First-principles data

| Formula | Symmetry | Method | Elastic stiffness constant C11 [GPa] | Elastic stiffness constant C12 [GPa] | Elastic stiffness constant C13 [GPa] | Elastic stiffness constant C22 [GPa] | Elastic stiffness constant C23 [GPa] | Elastic stiffness constant C33 [GPa] |
|---|---|---|---|---|---|---|---|---|
| C8H15AlN4O8P2 | P-1 | r2SCAN+rVV10 | 42.8 | 19.8 | 13.6 | 54.5 | 18.7 | 28.6 |